DFT (PBEsol) gives the Se_O defect (3-fold site) in fergusonite lutetium orthoniobate (C2/c) (substituted fraction x = 1/16) a ΔE_sub of 5.45 eV.

DFT-LDA predicts that the Ti₃W₄(0001) surface (R3̄m) (19.0 Å thin film) has a DOS within ~0.2 eV of EF of 0.955 states/eV per atom.

r2SCAN+rVV10 gives W substituting for V (site 1 of 2) in CaZrV2O8 (I-4m2) (1 in 6) (remark: doubtful: it includes the strain energy of another functional's geometry) a ΔE_sub of 2.45 eV.

DFT-LDA gives the Li_Mo defect in 2H-molybdenum(IV) telluride (substituted fraction x = 1/8) (remark: doubtful: the moment doesn't fit the electron count, so bands are partly filled on this k-mesh) a total spin moment per cell of 1.369 μ_B and a maximum atom-resolved spin moment of 0.283 μ_B.

r2SCAN+D4 gives the (11-20) surface of Ga3AlN4 (R3m) (4.7 Å film) a calculated band gap of 1.69 eV. As measured, Al0.25Ga0.75N (alloy, amorphous) has an optical gap of 4.1 eV (film, from transmission cutoff near 300 nm, UV-visible transmission).

r2SCAN meta-GGA predicts that Ti substituting for Eu in EuLaI4 (C2/c) (1 in 4) has a near-EF spin polarization of 43.56 %, a total spin moment per cell of 23.67 μ_B and a maximum atom-resolved spin moment of 6.989 μ_B.

r2SCAN meta-GGA predicts that Mg₄In₂AsPN₈ (Pm) has an average electron effective mass of 0.25 m0.

HSE06 hybrid DFT gives the Va_F⁰ defect (next to 1 Ag, 1 Bi and 1 Sr) in SrAg₂BiF₈ (P1̄) (36-site supercell) (remark: doubtful: the average over energy may be far from the value at the Fermi level itself, and can even change the other way) a DOS within ~0.4 eV of EF of 0.352 states/eV per atom.

HSE06 hybrid DFT predicts that the (100) surface of MoCr4 (I4/m) (12.9 Å film) has a DOS within ~0.2 eV of EF of 0.508 states/eV per atom.

HISS predicts that the Va_Zn⁰ defect in TiCoNiZn (F4̄3m) (32-site supercell) has a DOS within ~0.4 eV of EF of 0.521 states/eV per atom.

r2SCAN-L gives the ZrNbNiSi₂(100) surface (C2/m) (8.7 Å thin film) a DOS within ~0.2 eV of EF of 0.743 states/eV per atom.

WC gives the Va_Sn⁰ defect in ZrRu₂Sn (P4/mmm) (32-site supercell) a calculated energy of the lowest unoccupied state relative to the highest occupied state of 0.000 eV.

HSE06 hybrid DFT gives the CuGe₃As₄(110) surface (Pmn2₁) (10.4 Å thin film) (remark: doubtful: it includes the strain energy of another functional's geometry) a γ_surf of 0.41 J/m².

optB88-vdW gives MgCd₂SeTe₂ (C2) a calculated max. energy gap near EF of 0.538 eV and a calculated energy of the lowest unoccupied state relative to the highest occupied state of 0.538 eV.

r2SCAN meta-GGA gives the (11-20) surface of ZnGeN2 (R3m) (9.6 Å film) an ionization potential (IP) of 5.42 eV.

r2SCAN meta-GGA gives MgSc₅Pt₄ (P4/mmm) a formation enthalpy of -1.09 eV atom⁻¹.